Computed values

- Cs2TlI3 (Immm): PET-OMAD-S (machine-learned potential) shear modulus (Hill average) 4.46 GPa, Young's modulus (Hill average) 11.79 GPa, Poisson's ratio (Hill average) 0.321, longitudinal speed of sound in a polycrystal 1.897 km/s, transverse speed of sound in a polycrystal 0.974 km/s, elastic Debye temperature 88.11 K
- ZrCo2Sb2 (P-3m1), pressure: 1.5 GPa: r2SCAN density of states within about 0.2 eV of the Fermi level 0.696 states/eV per atom
- Ga2Al2BAs5 (R3m): SevenNet-0 (machine-learned potential) (remark: without LO-TO splitting) highest zone-center phonon 526 cm⁻¹
- CuInSi2O6 (R3): TM (remark: doubtful) hole mass (harmonic mean over directions) 4.348 m_e
- CsK2F3 (P-3m1): PBEsol computed smallest direct gap 5.918 eV
- CdCrSi4O10 (P4/ncc): HISS elastic constant C44 20.43 GPa, largest spin moment on one atom 3.301 μB, Poisson's ratio (Hill average) 0.350, longitudinal speed of sound in a polycrystal 6.949 km/s, transverse speed of sound in a polycrystal 3.336 km/s, elastic Debye temperature 478.9 K
- Sr3Hg2Sn2 (Immm): AM05 (remark: doubtful: it includes the strain energy of another functional's geometry) formation energy -0.65 eV per atom
- BaPdCl6 (R-3m): HLE17 (remark: doubtful) electron effective mass 0.53 electron masses
- MgAg2SnTe3Se (Amm2), Cm order with 42% unlike pairs: r2SCAN (remark: doubtful: the gap is so narrow that the bands may be crossed or inverted) computed band gap 0.09 eV
- Mn4GaGe3 (R3): r2SCAN formation energy -0.09 eV per atom
- Co3CuAl2 (P3m1), pressure: 1.5 GPa: LDA (remark: doubtful) density of states within about 0.2 eV of the Fermi level 1.003 states/eV per atom, spin polarisation near the Fermi level -13.34 %, largest spin moment on one atom 1.037 μB
- SrPtBr6 (R-3): AM05 formation energy -1.17 eV per atom